La₂ScAlO₆ (R-3); DFT (r2SCAN); volume: 12 Å³/atom
YPtSiGe (Cm); DFT-PBEsol; volume: 18 Å³/atom
Pb₄ZnS₄Te (I4/m); DFT (r2SCAN); volume: 26 Å³/atom
ordered MgNi₅As₁.₅P₀.₅ (C2); CHGNet 0.3.0 (machine-learned potential); volume: 13 Å³/atom